crystal & symmetry & method & calculated least direct gap [eV] & calculated band gap with spin-orbit coupling [eV] \\
\hline
rhombohedral nickel cobalt tin oxide NiCoSn2O6 & R-3, No. 148 & r2SCAN+U & 2.07 & 1.98 \\